DFT results

Q: What does r2SCAN meta-GGA give for tetragonal La-Pd-Pt-Sn compound La$_2$PdPt$_3$Sn$_4$ (No. 115)?
A: The hyperbolic window width is 0.00 eV and the ⟨ε$_2$^inter⟩ (800–2500 nm) is 30.